crystal, space group, case, method, result, experiment
HfTi₂VO₈, "Pm, no. 6", "neutral Ti vacancy defect (Va(Ti)) (site 1 of 2), calculated in a cell of 24 atoms", DFT-HSE06, calculated largest energy gap near the Fermi level 1.753 eV; calculated occupied-unoccupied gap 1.753 eV; total spin magnetic moment of the cell 2 μ_B; largest atomic spin magnetic moment 0.683 μ_B, -
RuTe₂, -, "thin (010)-oriented layer, ca. 13 Å thick", DFT-PBEsol, unit-cell parameter a 4.016 angstrom; b-axis lattice constant 5.266 angstrom; average nearest-neighbour interatomic distance 2.575 angstrom; geometric thickness (center to center of the outermost atoms) 11.34 angstrom, -
CdTe, "P3m1, no. 156", "neutral Cd vacancy defect (VCd), supercell of 36 atoms, under cadmium-rich conditions", MACE-MPA-0 (machine-learned potential), defect formation enthalpy ΔHf 1.4 eV, -
4Hc-TaSe₂, -, "2D form, N = 4 layers", PBE+D3(BJ), average DOS within approximately ±0.2 eV of the Fermi level 0.772 states/eV per atom, -
orthorhombic PtSi(001) surface, -, d_slab = 9.0 Å, PW91, average DOS within approximately ±0.2 eV of the Fermi level 0.414 states/eV per atom, -
HfSn2GeO8, Immm, -, DFT-PBEsol, hole effective mass (harmonic mean over directions) 1.587 m_0, -
ThCr2Si2-type BaPd₂As₂(100) surface, -, d_slab = 6.8 Å, DFT-r2SCAN, vacuum work function 3.8 eV, -
RuPdSi₄(112̄0) surface, "R3̄m, no. 166", d_slab = 6.0 Å, DFT-PBE, vacuum work function 4.6 eV, -
TaNbO₅, "Pm, no. 6", "W atom occupying a Nb lattice site (WNb), 1/4 substitution", DFT-PBE, unit-cell parameter a 3.856 angstrom; b-axis lattice constant 3.879 angstrom; unit cell dimension c 6.848 angstrom; average distance from the dopant site to its 6 nearest neighbors 1.960 angstrom; relative change in volume per atom -0.444 %, -
PtCu, "P6̄m2, no. 187", -, DFT-PBE, unit-cell parameter a 2.731 angstrom; unit cell dimension c 4.336 angstrom; ρ 15.33 g/cm³; average nearest-neighbour interatomic distance 2.681 angstrom; shortest nearest-neighbor distance 2.681 angstrom, "PtCu (hongshiite, R-3m): density = 15.75 g/cm³"
MoTiC₂, "P6̄m2, no. 187", -, RPBE, average DOS within approximately ±0.2 eV of the Fermi level 0.399 states/eV per atom; Fermi-surface average of vF 5.730 10⁵ m/s, -
white tin (Sn), -, "(100) surface plane, d_slab = 17.8 Å", DFT (LDA), vacuum work function 4.4 eV, work function = 4.4 eV ((100) face)